Crystal & System & Theory & Remark & Electron affinity χ [eV] \\
\hline
ordered GaSe$_{0.5}$S$_{0.5}$ & two-dimensional structure, biaxial strain ε$_∥$ = +4% & HSE06@PBE & doubtful & 4.27 \\
WMoO6 & sheet, -1.5% biaxial strain in its plane & r2SCAN & doubtful & 7.96 \\
HgGeBr6 & sheet & r2SCAN & - & 5.36 \\
SnBiSbTe$_4$ & two-dimensional structure, +3% in-plane uniaxial strain perpendicular to the shortest lattice vector, other dimensions fixed & PBE & - & 4.58 \\
CdInAlS4 & sheet & PBE+D3(BJ) & doubtful & 4.36 \\
Sn$_3$S$_4$Se$_2$ & two-dimensional structure & HSE06@PBE & doubtful & 4.83 \\
GeNBr & two-dimensional structure & PBEsol & - & 5.06 \\
Sn$_3$Se$_5$S & two-dimensional structure, biaxial strain ε$_∥$ = +1% & revPBE & doubtful & 5.24 \\